Computed values

Crystal  Case  Method  d$_{TS}$(Co–C) of the bond cleaved in the reaction [Å]  Lower bound on the imaginary frequency along the reaction coordinate at the transition state [cm^-1]
clean Mo(110)  reaction CoCp(CO)2 → Co(C5H5)(CO)* + CO* (CoCp(CO)2 = dicarbonyl(cyclopentadienyl)cobalt), 1.12 nm² supercell  r2SCAN+rVV10  2.30  137